Calculated properties

CsH2I(100) (Pmmn) (d_slab = 10.8 Å) was studied in r2SCAN+rVV10, where its calculated band gap equals 4.61 eV.
GaIn3Mg4(110) (P4/mmm) (d_slab = 11.3 Å) was studied in HSE12, where its calculated band gap equals 0.00 eV.
The (110) surface of Au5Cu3 (P4/mmm) (4.0 Å film) was studied in HSE06, where its calculated band gap equals 0.00 eV.
The (010) surface of Sc5ZrSb6 (C2/m) (6.1 Å film) was studied in GGA-PBEsol, where its calculated band gap equals 0.00 eV.
NaHgF3 (R3c) was studied in HSE06 (remark: doubtful: two programs disagree under PBEsol), where its calculated band gap equals 3.32 eV.
Within HSE06, Ni4Rh(101) (I4/m) (d_slab = 9.0 Å) is found to have a calculated band gap of 0.00 eV.
MoYN3 (Ama2) was studied in HSE06, where its calculated band gap equals 2.02 eV.
The (100) surface of SrMnPdAs2 (I-4m2) (8.3 Å film) was studied in HSE06, where its calculated band gap equals 0.00 eV.
The (11-20) surface of CdHg3S2Te2 (R3m) (8.7 Å film) was studied in r²SCAN, where its calculated band gap equals 1.16 eV.
YSeO3F(001) (P21/c) (d_slab = 3.5 Å) was studied in HSE06, where its calculated band gap equals 6.36 eV.
Within LDA, ZnNiCoTi(110) (F-43m) (d_slab = 6.1 Å) is found to have a calculated band gap of 0.00 eV.
Fe3CoNi6 (P21/m) was studied in HSE06, where its calculated band gap equals 0.00 eV.
Within HSEsol, Ga5PtRh4(110) (P4/mmm) (d_slab = 8.3 Å) is found to have a calculated band gap of 0.00 eV.
Within r2SCAN+SOC, the (010) surface of Sr2Au3Ag (Cm) (9.4 Å film) is found to have a calculated band gap of 0.00 eV.
Pd7ScAs2(100) (I4/mmm) (d_slab = 6.0 Å) was studied in HISS, where its calculated band gap equals 0.00 eV.
Within HSE06, Os2W5CrS8 (P1) (remark: doubtful) is found to have a calculated band gap of 0.23 eV.
CdPb2Se3 (Immm) was studied in DSH+SOC, where its calculated band gap equals 0.60 eV.
Al2MoW(110) (P4mm) (d_slab = 4.6 Å) was studied in GGA-PBEsol, where its calculated band gap equals 0.00 eV.
Within SOGGA, Ba2UMnS6 (Fm-3m) (remark: doubtful: the gap is so narrow that the bands may be crossed or inverted) is found to have a calculated band gap of 0.13 eV.
Within HSE06, CoIr(10-10) (P-3m1) (d_slab = 4.6 Å) is found to have a calculated band gap of 0.00 eV.
mercuric sulfide (Pmn21) was studied in HSEsol, where its calculated band gap equals 1.29 eV. As measured, HgS (trigonal) has a band gap of 2.0 eV (approximate value).
The (010) surface of Ta3Mo2Rh (Cmmm) (6.7 Å film) was studied in r²SCAN, where its calculated band gap equals 0.00 eV.
Within HSE12s, SnAuPd (I4mm) is found to have a calculated band gap of 0.00 eV.
Sn2SiGe (P63mc) was studied in HSE06, where its calculated band gap equals 0.40 eV.
Within HSE06, Al2CuAgSe4(100) (I-42m) (d_slab = 11.2 Å) is found to have a calculated band gap of 1.45 eV.
Within r²SCAN, InRbPo(001) (Cmcm) (d_slab = 8.3 Å) is found to have a calculated band gap of 0.93 eV.
Within DD-RSH-CAM, HfTiGe2O8 (Imm2) is found to have a calculated band gap of 4.64 eV.
In2TeSe (P63mc) was studied in HSE06+D3, where its calculated band gap equals 0.95 eV.
SnCa4GeTe6 (C2/m) was studied in PBE0, where its calculated band gap equals 2.15 eV.
The (10-10) surface of SrNiCu2 (R-3m) (3.6 Å film) was studied in HSE06, where its calculated band gap equals 0.00 eV.
Within HSE06, iron metagermanate clinopyroxene(110) (d_slab = 13.0 Å) (remark: doubtful) is found to have a calculated band gap of 1.48 eV.
TiWHf2C4(11-20) (R3m) (d_slab = 7.9 Å) was studied in LDA, where its calculated band gap equals 0.00 eV.